First-principles data

[r2SCAN+U+rVV10] PbCdMnCl6 [P-31c]: quadrupole coupling size (Mn) = 0.311 MHz, highest NQR line (Mn) = 0.093 MHz, field gradient Vzz (Cl) = -8.66 ×10²¹ V/m², field gradient's asymmetry (Cl) = 0.43, quadrupole coupling size (Cl) = 17.1 MHz, highest NQR line (Cl) = 8.80 MHz
[DFT (r2SCAN)] GaSrBaGe [Amm2]: quadrupole coupling size (Sr) = 23.8 MHz, highest NQR line (Sr) = 3.89 MHz, field gradient Vzz (Ga) = -2.61 ×10²¹ V/m², field gradient's asymmetry (Ga) = 0.18, quadrupole coupling size (Ga) = 10.8 MHz, highest NQR line (Ga) = 5.42 MHz
[r2SCAN+U] MnMg14CaO16 [P4/mmm]: quadrupole coupling size (Mn) = 6.17 MHz, highest NQR line (Mn) = 1.85 MHz
[DFT (r2SCAN)] BeLiSb [P6_3mc]: quadrupole coupling size (Be) = 0.128 MHz, highest NQR line (Be) = 0.064 MHz, field gradient Vzz (Sb) = 2.65 ×10²¹ V/m², field gradient's asymmetry (Sb) = 0.00, quadrupole coupling size (Sb) = 34.8 MHz, highest NQR line (Sb) = 10.4 MHz